Computed values

AMSET without the carriers' screening of phonons (r2SCAN's bands fitted to HSE06's, with spin-orbit coupling) run on stannite Cu2CdSiTe4 (I-42m, No. 121), temperature: 600, bands: hse06, carriers: electrons, doping: 19 finished: electron POP scattering rate at 600 K (undoped crystal) = 31.1 per ps, Seebeck coefficient calculated with AMSET at 600 K and an electron concentration of 10¹⁹ cm⁻³ = -275 uV/K
AMSET without the carriers' screening of phonons (r2SCAN's bands fitted to HSE06's, with spin-orbit coupling) run on cubic RhAsSe (P2_13, No. 198), temperature: 600, bands: hse06, carriers: electrons, doping: 19 finished: electron POP scattering rate at 600 K (undoped crystal) = 25.0 per ps, Seebeck coefficient calculated with AMSET at 600 K and an electron concentration of 10¹⁹ cm⁻³ = -537 uV/K
AMSET without the carriers' screening of phonons (r2SCAN's bands fitted to HSE06's, with spin-orbit coupling) run on α-GeTe (R3m, No. 160), temperature: 600, bands: hse06, carriers: electrons, doping: 19 finished: electron POP scattering rate at 600 K (undoped crystal) = 29.2 per ps, Seebeck coefficient calculated with AMSET at 600 K and an electron concentration of 10¹⁹ cm⁻³ = -310 uV/K
r2SCAN run on trigonal ordered HgW1.5Mo0.5Se4 (P-3m1, No. 164), temperature: 600, carriers: electrons, doping: 19 finished: electron POP scattering rate at 600 K (undoped crystal) = 3.9 per ps, conduction-band deformation potential = 1.6 eV, ε∞ used in AMSET = 13.6
AMSET without the carriers' screening of phonons (r2SCAN's bands fitted to HSE06's, with spin-orbit coupling) run on tetragonal HgAs2 (P4_32_12, No. 96), temperature: 600, bands: hse06, carriers: electrons, doping: 19 finished: electron POP scattering rate at 600 K (undoped crystal) = 47.0 per ps, Seebeck coefficient calculated with AMSET at 600 K and an electron concentration of 10¹⁹ cm⁻³ = -302 uV/K
AMSET without the carriers' screening of phonons (r2SCAN's bands fitted to HSE06's, with spin-orbit coupling) run on tetragonal AgCuAl2Te4 (I-42m, No. 121), temperature: 600, bands: hse06, carriers: electrons, doping: 19 finished: electron POP scattering rate at 600 K (undoped crystal) = 35.7 per ps, Seebeck coefficient calculated with AMSET at 600 K and an electron concentration of 10¹⁹ cm⁻³ = -227 uV/K
AMSET without the carriers' screening of phonons (r2SCAN's bands fitted to HSE06's, with spin-orbit coupling) run on monoclinic ordered Hg0.25Cd0.75Sb0.75As0.5P0.75 (P2_1, No. 4), temperature: 600, bands: hse06, carriers: electrons, doping: 19 finished: electron POP scattering rate at 600 K (undoped crystal) = 67.0 per ps, Seebeck coefficient calculated with AMSET at 600 K and an electron concentration of 10¹⁹ cm⁻³ = -382 uV/K
AMSET without the carriers' screening of phonons (r2SCAN's bands fitted to HSE06's, with spin-orbit coupling) run on monoclinic Sr2GeI2 (P2_1/m, No. 11), temperature: 600, bands: hse06, carriers: electrons, doping: 19 finished: electron POP scattering rate at 600 K (undoped crystal) = 263.7 per ps, Seebeck coefficient calculated with AMSET at 600 K and an electron concentration of 10¹⁹ cm⁻³ = -409 uV/K
AMSET without the carriers' screening of phonons (r2SCAN's bands fitted to HSE06's, with spin-orbit coupling) run on orthorhombic ordered Cd0.5Zn0.5Sb2 (P2_12_12_1, No. 19), temperature: 600, bands: hse06, carriers: electrons, doping: 19 finished: electron POP scattering rate at 600 K (undoped crystal) = 20.5 per ps, Seebeck coefficient calculated with AMSET at 600 K and an electron concentration of 10¹⁹ cm⁻³ = -338 uV/K
AMSET without the carriers' screening of phonons (r2SCAN's bands fitted to HSE06's, with spin-orbit coupling) run on PtI2 (Pnnm), temperature: 600, bands: hse06, carriers: electrons, doping: 19 finished: electron POP scattering rate at 600 K (undoped crystal) = 126.6 per ps, Seebeck coefficient calculated with AMSET at 600 K and an electron concentration of 10¹⁹ cm⁻³ = -599 uV/K
AMSET without the carriers' screening of phonons (r2SCAN's bands fitted to HSE06's, with spin-orbit coupling) run on stannite Cu2HgSiTe4, temperature: 600, bands: hse06, carriers: electrons, doping: 19 finished: electron POP scattering rate at 600 K (undoped crystal) = 34.6 per ps, Seebeck coefficient calculated with AMSET at 600 K and an electron concentration of 10¹⁹ cm⁻³ = -254 uV/K